Calculated properties

DFT (PBEsol) gives monoclinic SiGe (Cm) a shortest Si nearest-neighbor distance of 2.352 angstrom.
GW (G0W0 from PBE) predicts that monoclinic ZnSnGe₂O₇ (C2) has a calculated E_gap of 4.2 eV.
DFT (PBE) gives monoclinic CoNi₃Cu₂Sn₂ (Pm) a density of electronic states g(E) within roughly 0.2 eV on either side of the Fermi level of 0.721 states/eV per atom and a spin polarization near the Fermi level of -18.39 %.
DFT (PBEsol) gives D022 MoAl₃ a crystal density of 4.929 g/cm³, an average nearest-neighbor distance of 2.675 angstrom, an a-axis length of 3.783 angstrom, a cell parameter along the c axis of 8.327 angstrom and a mean Mo-site bond distance (CN = 12) of 2.767 angstrom.